When In at the Cu/TaN coincidence phase boundary, (111) plane of Cu against the N-terminated (0001) plane of WC-type TaN (minimum-energy site, areal solute density 1/0.66 nm⁻², commensurate 4:3 surface cells, θ = 30°, ε(TaN) = -0.6%, -0.6%) is calculated with r2SCAN (remark: an idealized interface, with no sites tried inside the TaN), the shortest In-Cu distance from the solute is 2.59 Å, the Bader charge of the In solute is 0.43 e and the Voronoi volume of the In solute is 12.7 Å³.

We ran r2SCAN on In-doped Cu Σ5 (310)[001] symmetric tilt grain boundary (fcc) (most favorable segregation site, 1 solute per 0.81 nm²) and found that its shortest In-Cu distance from the solute is 2.69 Å, its Bader charge of the In solute is 0.53 e and its Voronoi volume of the In solute is 15.2 Å³.

When In at the Cu/TiN coincidence phase boundary with (111) planes facing each other and Ti-terminated TiN (minimum-energy site, areal solute density 1/0.66 nm⁻², commensurate 4:3 surface cells, θ = 30°, ε(TiN) = -2.4%, -2.4%) is calculated with r2SCAN (remark: an idealized interface, with no sites tried inside the TiN), the shortest In-Cu distance from the solute is 2.51 Å, the shortest In-Ti distance from the solute is 2.85 Å, the Bader charge of the In solute is -0.11 e, the Hirshfeld magnetic moment of the In solute is 0.00 μB and the Voronoi volume of the In solute is 13.5 Å³.